We ran DFT (PBEsol) on GaPt2Zr2 (C2/c, #15) and found that its enthalpy of formation is -0.96 eV atom⁻¹.

When Al4Co3 (R3m, #160) is calculated with HSE06 hybrid DFT, the calculated bandgap energy is 0.00 eV.

When Pt substituting for Ni in MgNi2P2 (I4/mmm) (1 in 10) is calculated with DFT-LDA, the D(E) averaged from about 0.4 eV below to about 0.4 eV above EF is 0.413 states/eV per atom.

When FeLa2NaO6 (R-3, #148) is calculated with PBEsol+DMFT, the maximum long-time d-shell magnetic moment in the paramagnetic phase is 2.872 Bohr magnetons and the maximum short-time (τ = 0) d-shell moment is 3.134 Bohr magnetons.

When the (010) surface of Nb2Te3 (P21/m) (7.2 Å film) is calculated with HSE12s, the calculated bandgap energy is 0.00 eV.

We ran DFT (PBEsol) on Fe2Pt2PdNi3 (C2/m) and found that its mean atomic volume is 12.6 Å³ per atom.

When the (100) surface of Cu2SiTe3 (Imm2) (8.4 Å film) is calculated with r2SCAN meta-GGA, the calculated bandgap energy is 0.00 eV.

We ran TASK on Bi substituting for Te in KTeOF3 (P21) (1 in 4) and found that its total spin moment per cell is 1 Bohr magnetons and its maximum site-projected spin moment is 0.816 Bohr magnetons.

We ran HSE06 hybrid DFT on the point defect Pb_Al in AlCu7 (Fm-3m, #225) (1 in 4) and found that its substitution energy is 1.51 eV.

When Al5Cu3NiCo (P4mm, #99) is calculated with PET-OMat-S (machine-learned potential), the enthalpy of formation is -0.38 eV atom⁻¹.

When the neutral point defect V_Ti in AlCo5NbTi (P4/mmm, #123) (32-atom cell) is calculated with r2SCAN meta-GGA, the average outward displacement of the defect's nearest neighbors is -0.016 Å and the largest displacement of a host atom is 0.113 Å.

We ran HSE06 hybrid DFT on the (100) surface of AgCu2Al2 (P4/mbm) (3.6 Å film) and found that its calculated bandgap energy is 0.00 eV.